First-principles data

formula  system  theory  remark  lattice thermal conductivity κL (300 K, 1e17 defects/cm³) [W m-1 K-1]  κL at room temperature with 1 × 10¹⁸ defects/cm³ [W m-1 K-1]  phonon thermal conductivity at room temperature and a defect density of 1 × 10¹⁹ cm⁻³ [W m-1 K-1]  κL at room temperature with 1 × 10²⁰ defects/cm³ [W m-1 K-1]  κph (T = 300 K, n_def = 1 × 10²¹ cm⁻³) [W m-1 K-1]
4H-carborundum  iron replacing silicon (FeSi), 4H structure, defect on Si_h with net charge -1 and 5 unpaired electrons, carrier scattering not included, mean over crystal directions  HSE06 (partly with r2SCAN force constants) + T-matrix and Boltzmann transport  the same calculation in r2SCAN missed its lab check on dopants that give free carriers; the defect's scattering is probably a little low; leaves out scattering by the defect's spin or reorientation  470  460  396  242  112